Within r2SCAN meta-GGA, tetragonal CaZnGaAl₂ intermetallic (I4mm, tetragonal) is found to have an unscreened intraband plasma energy of 4.95 eV, a smallest principal value of unscreened ħω_p of 2.69 eV, a lowest volume plasmon energy Ep of 13.65 eV, an absorptance averaged over the solar spectrum in the opaque limit of 42 %, a daylight transmission at 10 nm thickness of 12 % and a spectral width of the indefinite-permittivity range of 0.22 eV.